First-principles data

According to HSE06, the O-Sn pair (O_i–Sn_Si) in alpha-quartz SiO2 [P3221, trigonal] (charge +2, spin 1, about C1 symmetry, nucleus: O with 2 Si at 1.61 to 1.62 Å, 2.82 Å from the atom with the most spin) has a Fermi contact hyperfine coupling a_iso of ¹⁷O of -1.04 MHz, a ¹⁷O dipolar hyperfine coupling T (A∥ = a_iso + 2T) of -1.25 MHz, a quadrupolar coupling constant χ of oxygen-17 of -5.37 MHz, an EFG asymmetry parameter η of 0.15, a site spin magnetisation (Voronoi-cell integration) of 0.010 electrons and a local p-channel spin population (PAW-sphere projection) of 0.009 electrons.
At the HSE06 level, a Hf interstitial (Hf_i) in m-HfO2 (charge +3, spin 1/2, about C1 symmetry, nucleus: O with 4 Hf at 2.04 to 2.22 Å, 2.04 Å from the atom with the most spin) shows a Fermi contact hyperfine coupling a_iso of ¹⁷O of -0.39 MHz, a ¹⁷O dipolar hyperfine coupling T (A∥ = a_iso + 2T) of -3.95 MHz, a site spin magnetisation (Voronoi-cell integration) of 0.032 electrons and a local p-channel spin population (PAW-sphere projection) of 0.010 electrons.